Simulation summary

| formula | space group | system | functional | mean distance to the nearest neighbour [Å] | distance between the film's outermost nuclei [Å] | shortest distance between two atoms [Å] |
|---|---|---|---|---|---|---|
| aluminum monoxycarbide | P-6m2, no. 187 | (11-20) facet, 6.9 Å film | DFT-LDA | 1.910 | 5.528 | 1.863 |